First-principles data

rVV10 predicts that a freestanding sheet of trigonal InGaSeTe [P3m1] (2-layer) (remark: doubtful) has an electron affinity of 5.52 eV. HISS+SOC gives tetragonal LaVO4(001) [I41/a] (5.9 Å thick film) an electron affinity of 2.77 eV. HSE12s predicts that trigonal SrInAlGe2(11-20) [P3m1] (4.4 Å thick film) has an electron affinity of 3.45 eV. optPBE-vdW gives Br substituting for O (site 1 of 3) in a sheet of AsO2 (1 in 16) (remark: doubtful) an electron affinity of 6.18 eV. GGA-PBEsol gives the (100) surface of Na4LiI5 [Immm] (4.4 Å film) an electron affinity of 2.26 eV. r²SCAN+D3(BJ)-ATM predicts that a freestanding sheet of WMoSSe3 (remark: doubtful) has an electron affinity of 4.05 eV. HISS predicts that a freestanding sheet of beta-TeI (2-layer) has an electron affinity of 4.82 eV. vdW-DF-C09 gives orthorhombic Cs2CaClI3(010) [Immm] (9.1 Å thick film) an electron affinity of 1.38 eV. HSE06+D3(BJ) gives a freestanding sheet of orthorhombic BiSF [Pnma] (3-layer) an electron affinity of 3.89 eV. r²SCAN+D3(BJ)-ATM predicts that trigonal CdZn2Se3(10-10) [P31m] (18.4 Å thick film) has an electron affinity of 3.98 eV. r²SCAN gives monoclinic SrPSe3(100) [P21/c] (11.5 Å thick film) an electron affinity of 3.18 eV. r²SCAN predicts that orthorhombic K3H2F(100) [Immm] (9.7 Å thick film) has an electron affinity of 0.39 eV. vdW-DF-C09 gives tetragonal CsRbCaCl4(100) [I4mm] (8.0 Å thick film) an electron affinity of 0.95 eV. GGA-PBEsol gives a bromine dopant on an iodine site in a sheet of CaTlTeI (on 1 of 9 sublattice sites) (remark: doubtful) an electron affinity of 3.53 eV. SCAN gives the (10-10) surface of NaIrS2 [P-3m1] (15.7 Å film) an electron affinity of 4.11 eV. GGA-PBEsol predicts that the (010) surface of Sr2CaP4 [Fdd2] (8.6 Å film) has an electron affinity of 2.23 eV. GGA-PBEsol predicts that the (010) surface of In2F3 [C2/m] (6.5 Å film) has an electron affinity of 4.06 eV. GGA-PBEsol gives the (11-20) surface of SrAuAs [P-6m2] (4.4 Å film) an electron affinity of 3.04 eV. In experiments on TiO2 (phase not stated), the electron affinity is 4.8 eV (single crystal, (110) face, derived from measured work function minus bulk Fermi level depth, UPS and conductivity). HSE predicts that TiO2-II(110) [Pbcn] (7.0 Å thick film) has an electron affinity of 4.00 eV. SOGGA gives rhombohedral In3Ga2As2Sb3(11-20) [R3m] (6.6 Å thick film) an electron affinity of 4.47 eV. GGA-PBEsol gives orthorhombic PbClBr(110) [Pnma] (7.8 Å thick film) an electron affinity of 3.43 eV. r²SCAN+D3(BJ) gives a freestanding sheet of monoclinic Hf5S5Se3Te2 [Cm] (2-layer) an electron affinity of 4.86 eV. N12 gives monoclinic Cu2CdIn2Se5(010) [Cm] (6.2 Å thick film) an electron affinity of 4.34 eV. r²SCAN predicts that the (100) surface of Ga5P2Sb3 [Imm2] (6.2 Å film) has an electron affinity of 4.75 eV.